{"compound": "aqueous cleavage of the Si-H bond of Si-H on the dimer of a nine-atom cage cut from Si(100) and capped with H (a cluster model of silicon) by F⁻ with NH4⁺", "system": "associative reaction path, 1 M etchant as a preformed complex, 3 added explicit waters", "method": "r2SCAN-D4/SMD//B3LYP-D4", "remark": "this method missed its lab check", "Gibbs free energy barrier at 25 °C (largest rise from the reactants or any preceding minimum) [kJ/mol]": 111.5, "log10 of the per-bond transition state theory rate in s⁻¹ at 25 °C with 1 M preformed etchant complex": -6.7}